Calculated properties

compound	symmetry	functional	result
Ba2UMg2As4	C2/m	r2SCAN+rVV10	mean Bader effective charge Q_B of Ba 1.35 e; mean Bader effective charge Q_B of U 1.68 e; mean Bader effective charge Q_B of Mg 1.58 e; mean Bader effective charge Q_B of As -1.88 e
Cs2NpO4	No. 139	r2SCAN+U	mean Bader effective charge Q_B of Cs 0.85 e; mean Bader effective charge Q_B of Np 2.81 e; mean Bader effective charge Q_B of O -1.13 e
Cs2Hg2PdCl8	No. 12	r2SCAN+rVV10	mean Bader effective charge Q_B of Cs 0.87 e; mean Bader effective charge Q_B of Hg 0.90 e; mean Bader effective charge Q_B of Pd 0.65 e; mean Bader effective charge Q_B of Cl -0.52 e
Zr3Fe2	No. 123	r²SCAN	mean Bader effective charge Q_B of Zr 0.85 e; mean Bader effective charge Q_B of Fe -1.27 e
C12H17ClN4O	No. 2	r2SCAN+rVV10	mean Bader effective charge Q_B of C 0.45 e; mean Bader effective charge Q_B of H 0.07 e; mean Bader effective charge Q_B of O -1.21 e; mean Bader effective charge Q_B of N -1.30 e; mean Bader effective charge Q_B of Cl -0.21 e
Y6GeSi2Se3	No. 12	r²SCAN	mean Bader effective charge Q_B of Y 1.76 e; mean Bader effective charge Q_B of Ge -2.04 e; mean Bader effective charge Q_B of Si -2.06 e; mean Bader effective charge Q_B of Se -1.47 e
CdZnSn2Sb4	I-4	r2SCAN+rVV10	mean Bader effective charge Q_B of Cd 0.31 e; mean Bader effective charge Q_B of Zn 0.34 e; mean Bader effective charge Q_B of Sn 0.38 e; mean Bader effective charge Q_B of Sb -0.35 e
C6H16N6O10Zn	No. 15	r2SCAN+rVV10	mean Bader effective charge Q_B of Zn 1.42 e; mean Bader effective charge Q_B of C 1.77 e; mean Bader effective charge Q_B of O -1.26 e; mean Bader effective charge Q_B of N -1.33 e; mean Bader effective charge Q_B of H 0.53 e
Ca2TeO5	No. 15	r²SCAN	mean Bader effective charge Q_B of Ca 1.62 e; mean Bader effective charge Q_B of Te 3.40 e; mean Bader effective charge Q_B of O -1.33 e
Ba2MgAu4Sb3	No. 115	r2SCAN+rVV10	mean Bader effective charge Q_B of Ba 1.30 e; mean Bader effective charge Q_B of Mg 1.49 e; mean Bader effective charge Q_B of Au -1.00 e; mean Bader effective charge Q_B of Sb -0.03 e
Hf3AlB4	No. 47	r²SCAN	mean Bader effective charge Q_B of Hf 1.47 e; mean Bader effective charge Q_B of Al 0.19 e; mean Bader effective charge Q_B of B -1.15 e
SrAgGa	No. 194	r²SCAN	mean Bader effective charge Q_B of Sr 1.38 e; mean Bader effective charge Q_B of Ag -0.90 e; mean Bader effective charge Q_B of Ga -0.48 e
YSc2As3	No. 164	r²SCAN	mean Bader effective charge Q_B of Y 1.80 e; mean Bader effective charge Q_B of Sc 1.69 e; mean Bader effective charge Q_B of As -1.73 e
NbTe2I2	No. 12	r2SCAN+rVV10	mean Bader effective charge Q_B of Nb 1.32 e; mean Bader effective charge Q_B of Te -0.19 e; mean Bader effective charge Q_B of I -0.48 e
ZnInAlTeSe3	P1	r2SCAN+rVV10	mean Bader effective charge Q_B of Zn 0.76 e; mean Bader effective charge Q_B of In 1.05 e; mean Bader effective charge Q_B of Al 2.16 e; mean Bader effective charge Q_B of Te -0.81 e; mean Bader effective charge Q_B of Se -1.05 e
LiZrNiGa	No. 216	r²SCAN	mean Bader effective charge Q_B of Li 0.82 e; mean Bader effective charge Q_B of Zr 1.33 e; mean Bader effective charge Q_B of Ni -1.35 e; mean Bader effective charge Q_B of Ga -0.79 e